Calculations on an O atom (bonded to 2 In, 1 Ga and 1 Zn; 2.93 Å from the defect) at an O vacancy holding one H (charge -1; as H on metal; the missing O was bonded to 2 In and 1 Zn; nearest metals In at 1.4 Å, In at 2.4 Å, Zn at 2.6 Å, Ga at 3.1 Å and In at 3.7 Å) in low-density amorphous InGaZnO4 (4.75 g/cm³) with r²SCAN (remark: such values missed their lab check; a learned potential made the glass; metals trap two of the electrons, and in HSE06 such forms are almost never as stable as charge +1) yield a C_Q(¹⁷O) of 3.25 MHz and a ηQ of 0.65.